Calculated properties

With HSE06 on r²SCAN+rVV10 geometries, we obtain for an α-In2Se3-type monolayer of AlInS2Se (S-Al-Se-In-S from the bottom) (relaxed from a polar start, fourfold metal below and sixfold above) (remark: not checked against measurements; another form is lower than the polar one) an out-of-plane 2D polarisation (positive upwards) of -16.84 pC/m and an electrostatic potential offset of the upper vacuum from the lower vacuum of -1.902 V.